Simulation summary

At the HSE06 level, the (110) surface plane of AgCu2PS4 in Pmn21, no. 31 (AgS termination above CuS, from the bulk band edges) shows an ionization energy of 5.65 eV.